| Formula | Symmetry | Theory | Result | experiment |
|---|---|---|---|---|
| YRe2SiC | C2/m | r²SCAN | formation energy per atom -0.5 eV/atom | - |
| CeMn2Si2 | I4/mmm | r²SCAN | cell volume per atom 18 Å3/atom | - |
| Ba₅SbI₄ | I4/m | r²SCAN | square root of the Fermi-surface average of v_F² 6.09 10⁵ m/s; ωp,a 3.26 eV; ωp (E ∥ b) 3.26 eV; intraband plasma frequency for c-axis polarisation 3.83 eV | - |
| Mg₃Te₂S(010) | Cc | r2SCAN+rVV10 | γ_surf 0.5 J m-2 | - |
| O3-NaCoO₂ | R3̄m | r2SCAN+U | mass per unit volume 5.08 g/cm3; E_hull (compound itself excluded from the hull) -68 meV atom⁻¹ | - |
| V₆SiC₃ | P2₁/m | r²SCAN | computed band gap Eg 0.0 eV | - |
| W₃TeO₁₂ | P1 | r²SCAN | shear elastic modulus 77 GPa; Young's modulus of elasticity 165 GPa | - |
| Zr₆ON₅(131) | C2/m | r²SCAN | WF 2.1 eV | - |
| La₂InTe | R3̄m | r²SCAN | bulk modulus 49 GPa | - |
| TiSn₂O₆ | P4₂/mnm | G₀W₀@r2SCAN (with r2SCAN's spin-orbit coupling added) | computed minimum direct gap minus fundamental gap from G0W0 with spin-orbit coupling 0.00 eV | - |
| Zr₃AlC(001) | Cmcm | r²SCAN | γ_surf 1.9 J m-2 | - |
| ordered Ga₀.₂Al₀.₈Sb | Imm2 | HSE06 | computed smallest valence-to-conduction band separation at the same k-point 1.81 eV; mass per unit volume 4.46 g/cm3; E_hull (compound itself excluded from the hull) 2 meV atom⁻¹ | Ga0.2Al0.8Sb (alloy, F-43m): band gap 1.49 eV (300 K, cast ingot, p-type 8.6e17 to 2.8e18 cm-3, optical) |
| Ho₃N₂ | P3̄m1 | r²SCAN | r2SCAN λ⟨ω²⟩ with spin-orbit correction where applied 274 meV²; ω_log 23.8 meV | - |
| (H₃O)₂TiF₆(110) | P4₁2₁2 | r2SCAN+rVV10 | γ_surf 0.2 J m-2 | - |
| YCuSb₂(001) | P4/nmm | r²SCAN | WF 4.8 eV | - |
| Ti10Ge3As3 | P-62m | r²SCAN | defect-free London length λL calculated with r2SCAN, including the spin-orbit correction if any 97 nm; clean-limit coherence length (r2SCAN, with any SOC correction) 1159 nm; twice the first moment of the Eliashberg function α²F(ω) 188 meV²; logarithmic moment ω_log of the Eliashberg spectral function at the r2SCAN level, after any spin-orbit correction 18.1 meV | - |